Simulation summary

At the GGA-PBEsol level, double perovskite Ba2NiMoO6 (space group Fm-3m) shows a formation energy of -2.3 eV atom⁻¹.
According to GGA-PBE, Li₂Pt₅Zn₅ intermetallic (space group Cmm2) (-1.5% biaxial strain in the (001) plane, other dimensions held) has a calculated energy band gap of 0.0 eV.